crystal; symmetry; case; theory; result
NiAuSn intermetallic; I4/mmm; [100] axis strained by +1.5%, remaining dimensions unchanged; r2SCAN meta-GGA; "mean nearest-neighbour distance 2.678 angstrom; min. Ni–1NN distance 2.655 angstrom; maximum distance from Ni to its first-shell neighbors 2.894 angstrom"
Pb3SnF4Br4; Cm; -; MS0; theoretical band gap E_g 2.70 eV
Zn3Mg2SSe4; Cm; -; CAM-B3LYP; "shear modulus (VRH average) 27.51 GPa; modulus of elasticity (Hill average) 71.70 GPa; Voigt-Reuss-Hill Poisson ratio ν_VRH 0.303; polycrystalline P-wave velocity 4.840 km/s; speed of sound (shear waves, polycrystal) 2.572 km/s; Debye temperature derived from elastic moduli 298.0 K"
PdSe2Br6; P-1; at 2 GPa; rVV10; lowest zone-center optical phonon frequency (negative if imaginary) 44.72 cm^-1
Pb3MgS2Se2; R3m; -; revM11; theoretical band gap E_g 5.57 eV
TaW3Nb2; Cmm2; -; DFT (PBEsol); room-temperature resistivity 10.0 uOhm cm
Sn2Ge3C; P3m1; -; HSE06 hybrid DFT; formation energy from the elements 0.46 eV atom⁻¹
Cu3Ag intermetallic; Cmmm; -; r2SCAN+SOC; "electronic density of states near the Fermi level (within about 0.2 eV) 0.283 states/eV per atom; mean carrier speed at the Fermi energy 10.24 10⁵ m/s"